When a W–Ca defect pair ($\mathrm{W_{Hf}}$–$\mathrm{Ca_{Hf}}$) in monoclinic HfO$_2$ (charge 0, atom: Ca with 7 O at 2.19 to 2.42 Å, part of the defect) is calculated with DFT-r2SCAN, the Bader charge of Ca (ground state) is 1.57 e. When a surface Ru atom (bonded to O and 9 Ru, and to O of the adsorbate; 0.9 Å below the adsorbate-free surface's top heavy atom) beside intact adsorbed Hf(MeCp)2Me(OMe) on Ru(0001)-p(2×2)-O (θ = 1/4, hcp sites) (adsorbate coverage of 0.57 per nm²) is calculated with r²SCAN ΔSCF on r²SCAN+rVV10 geometries (remark: its lab check passed, but had no case like this; at best metastable, as a reacted form is lower), the core-level Ru 3d5/2 binding energy (from the Fermi level, calibrated to one measured line) is 280.21 eV, the core-level Ru 3d5/2 binding-energy shift (relative to the substrate's own line) is 0.21 eV, the initial-state part of the Ru 3d5/2 shift (relative to the substrate's own line) is 0.28 eV and the final-state (screening) part of the Ru 3d5/2 shift (relative to the substrate's own line) is -0.07 eV. When the recoil ejection of O from the surface of pristine amorphous InGaZnO$_4$ surface (1.16 nm² slab at 0 K, O launched along the outward normal from 0.38 Å below the top atom, 2 bonds to substrate Ga) is calculated with r²SCAN+rVV10 on r²SCAN geometries (remark: not checked against measurements; a learned potential made the glass), the frozen-atom removal energy (to take neutral O far away with every atom frozen) is 6.28 eV. When adsorbed MoCl$_4$ on tetragonal MoSi$_2$(112) (Si termination, 7.3 H/nm² preadsorbed) (surface cell area 1.24 nm²) is calculated with rev-vdW-DF2 (remark: this method missed its lab check on clean surfaces; it may split as it lands), the change in adsorption energy from the clean surface (positive if weaker) is 0.58 eV.